DFT results

| crystal | space group | theory | result | observed |
|---|---|---|---|---|
| kesterite Cu2ZnSiS4 | I-4 | HSE06 hybrid DFT | calculated minimum direct energy gap 2.98 eV; theoretical density 3.95 g/cm3; decomposition energy (negative if stable) -26 meV per atom | Cu2ZnSiS4 (wurtz-stannite, Pmn21): smallest direct gap 3.32 eV (300 K); Cu2ZnSiS4 (α, orthorhombic): density 3.94 g/cm³ (experimental density) |
| NaCa2AgSb2 | P2_1/m | HSE06 hybrid DFT | calculated minimum direct energy gap 1.09 eV; theoretical density 4.64 g/cm3 | - |
| RbCaBr3 | Pnma | HSE06 hybrid DFT | calculated minimum direct energy gap 5.87 eV | - |
| Bi2TeF4 | R-3m | HSE06 hybrid DFT | calculated minimum direct energy gap 2.31 eV | - |
| lautite (CuAsS) | - | HSE06 hybrid DFT | calculated minimum direct energy gap 0.95 eV | - |
| ScGe2F7 | Immm | HSE06 hybrid DFT | calculated minimum direct energy gap 5.08 eV | - |
| In2HfBr6 | P-3 | HSE06 hybrid DFT | calculated minimum direct energy gap 3.49 eV | - |
| CaMg2Br6 | P-31m | HSE06 hybrid DFT | calculated minimum direct energy gap 5.50 eV | - |